First-principles data

* PbFePuO5 (space group No. 15): r2SCAN+U calculated min. direct gap 1.61 eV, calculated band gap including spin-orbit coupling 1.60 eV
* CrNi5Pt6 (space group No. 71): r²SCAN total magnetic moment per atom 0.24 Bohr magnetons per atom
* YbZr2Ru3 (space group No. 123): r²SCAN V_zz at the Zr nucleus 0.42 ×10²¹ V/m², zirconium electric field gradient (EFG) asymmetry parameter 0.25, Zr NQCC (absolute value) 1.78 MHz, highest-frequency Zr NQR line 0.529 MHz
* Pd3TlH (space group No. 221): r²SCAN 4d orbital population per Pd atom (occupied states) 9.4, centroid of the occupied Pd 4d PDOS (E_F = 0) -2.70 eV, 6s orbital population per Tl atom (occupied states) 1.4, centroid of the occupied Tl 6s PDOS (E_F = 0) -6.77 eV, 6p orbital population per Tl atom (occupied states) 1.8, centroid of the occupied Tl 6p PDOS (E_F = 0) -3.68 eV